{"formula": "C15 HfZn2", "measured": "band gap = 0 eV (cubic Laves, MgCu2 type, a metal, no gap)", "xc": "r²SCAN", "theoretical E_gap [eV]": 0.00}